Computed values

an O vacancy with added F near the interface of SiO2 on Si0.75Ge0.25(001) strained to Si, 0.4 Å into the amorphous SiO2 from interface 1
functional: DFT (r2SCAN)
remark: one site in one model; its depth differs with its charge; the same calculation in HSE06 missed its lab check
transition level above valence band of Si0.75Ge0.25 (+1/0): 0.23 eV

Cu on Si's site near the interface of pseudomorphic Si0.75Ge0.25 on Si(001), 2.0 Å into the Si0.75Ge0.25 from interface 1, at a site bonded to 4 Si
functional: TASK
remark: one site in one model
transition level above valence band of Si0.75Ge0.25 (0/-1): 0.07 eV
transition level above valence band of Si0.75Ge0.25 (-1/-2): 0.62 eV

an O vacancy with added N near the interface of HfO2/SiO2 on Si0.75Ge0.25(001) strained to Si, 0.1 Å into the amorphous SiO2 from interface 1, the upper (001) face of Si0.75Ge0.25 against SiO2
functional: HISS
remark: one site in one model; one charge is only metastable; the same calculation in HSE06 missed its lab check
transition level above valence band of Si0.75Ge0.25 (+1/0): -0.32 eV